[RPBE ΔSCF on r2SCAN+rVV10 geometries] bare NiAl(110) surface, surface Al atom (bonded to 6 Ni and 4 Al, and to F of the adsorbate; 0.1 Å above the adsorbate-free surface's top heavy atom) beside intact adsorbed TiF4, coverage 1.08 × 10¹⁴ cm⁻² (remark: its lab check passed, but had no case like this): core-level Al 2p3/2 binding-energy shift (relative to the substrate's own line) = 0.54 eV
[optB88-vdW//PBE0-D3(BJ)] gas-phase reaction Si(CH3)3(OC(CH3)(CHC(CH3)(O))) → Si(CH3)3(OH) + CH3C(O)CHCCH2 (remark: not checked against measurements): reaction enthalpy at 298 K = 122.5 kJ/mol
[ωB97M-V without VV10//ωB97X-D3(BJ)] gaseous SiF(NH2)2, name: diamidofluorosilicon (remark: not checked against measurements): mean static electronic polarizability = 7.33 Å³
[DFT (r2SCAN)] Zn at the Σ5 (310)[001] symmetric tilt grain boundary in bcc Mo, one solute atom per 0.78 nm² (remark: not checked against measurements): free-surface segregation energy from a substitutional site in bulk Mo (negative if bound) (solute at its most stable site on either fracture surface) = -1.75 eV
[optB88-vdW//rev-vdW-DF2] the reaction Ir(C2H5)F5* → IrF5* + C2H5* on Ir(111) (remark: this method puts whole depositions too far uphill): reaction energy (each species adsorbed separately) = -0.22 eV
[r2SCAN-D4//ωB97X-D3(BJ)] gaseous IrH(CO)2, name: dicarbonylhydridoiridium (remark: not checked against measurements): vertical ionization energy = 8.65 eV, adiabatic ionization energy = 8.36 eV, vertical electron affinity = 1.42 eV, adiabatic electron affinity = 1.83 eV, anion vertical detachment energy = 2.26 eV
[detailed balance with unit sticking on RPBE//rev-vdW-DF2] adsorbed AlH3(N(CH3)3) on W(110) (remark: the same calculation in rev-vdW-DF2 missed its lab check on binding energies): log10 of the desorption rate constant in s⁻¹ (200 °C) = -12.6, log10 of the desorption rate constant in s⁻¹ (300 °C) = -7.3, log10 of the desorption rate constant in s⁻¹ (400 °C) = -3.7
[scalar-relativistic PBE0] two-atom system of uncharged V and Cu in free space, lowest electronic state found, head-on collision, vs. center-of-mass energy (remark: not checked against measurements): distance of closest approach (at 1000 eV) = 0.518 Å, distance of closest approach (at 3000 eV) = 0.3593 Å